Computed values

crystal & space group & system & functional & remark & result & experimental value \\
\hline
Sn3Si3N8 & P-6 & - & r²SCAN & - & lattice constant a 8.218 Å; lattice constant c 3.144 Å & - \\
rhombohedral Cd2ZrTiO6 & R3 & - & MACE-MPA-0 (machine-learned potential) & - & volume 13.4 Å³ per atom & - \\
orthorhombic iridium monosilicide & - & (100) surface, thickness t = 8.4 Å & LDA & doubtful: it includes the strain energy of another functional's geometry & surface energy 3.13 J/m² & - \\
trigonal Hg3SeTe2 & P3m1 & (11-20) surface, thickness t = 9.1 Å & GGA-PBE & - & ionization energy 4.93 eV & - \\
In4Al2B2Sb3As5 & Amm2 & - & r²SCAN & - & mean distance from As to its nearest neighbour 2.207 Å & - \\
cubic La4PN3 & Pm-3m & - & LDA & doubtful: it includes the strain energy of another functional's geometry & formation energy -1.31 eV per atom & - \\
trigonal Si2CGe & P3m1 & (11-20) surface, thickness t = 8.6 Å & GGA-PBEsol & - & mean distance to the nearest neighbour 2.062 Å; distance between the film's outermost nuclei 8.745 Å; shortest distance between two atoms 1.761 Å & - \\
rhombohedral Zn2SSe & R3m & - & GGA-PBEsol & - & volume 20.7 Å³ per atom & - \\
6R-tantalum disulfide & R3m & - & optB88-vdW & doubtful: it includes the strain energy of another functional's geometry & formation energy -1.30 eV per atom & TaS2 (hexagonal): formation enthalpy -354 kJ/mol (298 K) \\
Fe2RhCo & P4/mmm & - & GGA-PBEsol & - & bulk modulus 223 GPa & - \\
rhombohedral TiMoC2 & R-3m & (11-20) surface, thickness t = 6.1 Å & WC & - & work function 3.97 eV & - \\
CsCl & Pm-3m & - & PET-MAD-S 1.6 (machine-learned potential) & - & longitudinal speed of sound in a polycrystal 3.823 km/s; transverse speed of sound in a polycrystal 2.448 km/s; elastic Debye temperature 243.7 K & longitudinal speed of sound 2.839 km/s (CsCl structure, polycrystal, derived from elastic constants and density, VRH average), transverse speed of sound 1.576 km/s (CsCl type, 293 K, Hill average from single-crystal constants, ultrasonic pulse), Debye temperature 159 K (CsCl structure, 298 K, from elastic constants, from room-temperature elastic constants) \\
rhombohedral Zn2SeTe & R3m & (11-20) surface, thickness t = 8.4 Å & PBE0@PBE & - & ionization energy 6.40 eV & - \\
orthorhombic Sr3BaHF7 & Amm2 & - & SevenNet-0 (machine-learned potential) & - & formation energy -3.47 eV per atom & - \\
monoclinic Ni2GeSi & P21/m & (010) surface, thickness t = 3.4 Å & GGA-PBEsol & - & mean distance to the nearest neighbour 2.237 Å; distance between the film's outermost nuclei 3.062 Å; shortest distance between two atoms 2.200 Å & - \\
K5Ca2P3 & I4/mmm & - & GGA-PBEsol & - & hole mass (harmonic mean over directions) 0.661 m_e & - \\